Calculated properties

DFT (r2SCAN) gives a Zr3Y gate on a-ZrO2 (remark: a learned potential made the glass) a work function of the parted electrode of 3.12 eV and a unrelaxed work of separation of 4.22 J/m².
r²SCAN+rVV10 with HSE06 band edges gives hexagonal ScTe(10-10)/tetragonal TlSe(100) (remark: this method failed a lab check: a barrier's change between two metals on one substrate) an electron barrier of 0.258 eV and a hole barrier of 0.264 eV.
r²SCAN+rVV10 gives cubic Si(100) deposited on monoclinic Ga2O3(100) a work of separation of 1.13 J/m², a shortest distance across of 1.69 Å and an interface dipole of 0.402 eV.
r²SCAN+rVV10 gives hexagonal BaAgSb(10-10) deposited on rhombohedral NaHoS2(0001) a work of separation of 0.492 J/m², a shortest distance across of 2.62 Å and an interface dipole of 1.74 eV.
r²SCAN+rVV10 gives tetragonal ZrH2(101) deposited on chalcopyrite AgAlTe2(110) a shortest distance across of 2.35 Å and an interface dipole of -0.503 eV.
r²SCAN+rVV10 gives cubic CoAl(110) deposited on rhombohedral NaInSe2(01-12), fit 3 a shortest distance across of 2.28 Å and an interface dipole of 0.262 eV.
r²SCAN+rVV10 gives cubic GaSb(110) deposited on cubic Th3P4(110) a work of separation of 1.22 J/m², a shortest distance across of 2.44 Å and an interface dipole of 0.340 eV.
hybrid DFT (HSE06) gives α-quartz-type GaAsO4 in P3121 a calculated least direct gap of 5.49 eV and a calculated band gap with spin-orbit coupling of 5.41 eV.
r²SCAN+rVV10 with HSE06 band edges gives R-3m Ba3Nb2O8(01-12) on F-43m BAs(110) a valence offset (film less substrate) of -2.94 eV and a conduction offset (film less substrate) of 1.49 eV.
r²SCAN+rVV10 with HSE06 band edges predicts that I4/mmm Mn3Ga(001) on F-43m ZnS(100) (remark: this method failed a lab check: a barrier's change between two metals on one substrate) has an electron barrier of 1.73 eV and a hole barrier of 1.68 eV.
r²SCAN+rVV10 predicts that monoclinic Al2O3(100) deposited on monoclinic CaGa4O7(100) has a work of separation of 1.63 J/m², a shortest distance across of 1.86 Å and an interface dipole of -0.681 eV.
r²SCAN+rVV10 with HSE06 band edges gives fluorite-type PtIn2(110)/chalcopyrite AgAlTe2(101) (remark: this method failed a lab check: a barrier's change between two metals on one substrate) an electron barrier of 1.12 eV and a hole barrier of 0.845 eV.